Ba_La in LaSc5Al4 (P4/mmm, no. 123) (1 in every 4 substituted) was studied in DFT-PBEsol, where its energy of substitution equals 0.90 eV.